Computed values

- GaAlSc4Y2N8 [P1]: DFT-LDA hole mass (harmonic mean over directions) 0.505 m_e
- Sn2Ge4Te3Se3 [Cm]: r2SCAN meta-GGA hole mass (harmonic mean over directions) 0.060 m_e
- GaAl3Sb2As2 [Cmm2]: GGA-PBEsol hole mass (harmonic mean over directions) 0.140 m_e, shear modulus (Hill average) 33.81 GPa, Young's modulus (Hill average) 85.63 GPa, highest zone-centre vibration of the computed cell 353.0 cm⁻¹, energy of mixing from Al3GaSb4 and Al3GaAs4 in the P-43m structure 32.60 meV/atom
- Pb6S5Se [C2/m]: GGA-PBE hole mass (harmonic mean over directions) 0.139 m_e
- Ge2SSe [P21/m], sheet, 3 layers: GLLB-SC hole mass (harmonic mean over directions) 0.599 m_e
- Rb2KAsCl3F3 [Fmm2]: r2SCAN meta-GGA hole mass (harmonic mean over directions) 3.707 m_e
- Ga3BP4 [P-43m]: GGA-PBEsol hole mass (harmonic mean over directions) 0.325 m_e, shear modulus (Hill average) 64.74 GPa, Young's modulus (Hill average) 159.6 GPa, highest zone-centre vibration of the computed cell 588.5 cm⁻¹, energy of mixing from GaP and BP in the F-43m structure 131.6 meV/atom, Poisson's ratio (Hill average) 0.233
- ZrSiO4 [I41/amd]: GGA-PBE hole mass (harmonic mean over directions) 2.416 m_e
- Ca3SSe2 [P-6m2]: revPBE+D3(BJ) hole mass (harmonic mean over directions) 0.625 m_e
- SnGe2Se2Te [P3m1]: GGA-PBEsol (remark: doubtful) hole mass (harmonic mean over directions) 0.236 m_e
- AlIn5P3As3 [Pm]: GGA-PBEsol hole mass (harmonic mean over directions) 0.083 m_e, energy of mixing from In2PAs and Al2PAs in the Pm structure 8.022 meV/atom
- PbF4 [I4/mmm], nanosheet, 2 layers: PBE+D3(BJ) (remark: doubtful) hole mass (harmonic mean over directions) 5.709 m_e
- Sn2S3Se [Cm], sheet, 3 layers: r²SCAN+rVV10 hole mass (harmonic mean over directions) 0.469 m_e
- ZnAg2SiSO3 [Pc]: r2SCAN meta-GGA hole mass (harmonic mean over directions) 2.196 m_e
- ZrHfGeSi3N8 [Pm]: GGA-PBE (remark: doubtful) hole mass (harmonic mean over directions) 1.439 m_e
- LiO4I [I4_1/a]: PBE+D3(BJ) (remark: doubtful) hole mass (harmonic mean over directions) 3.544 m_e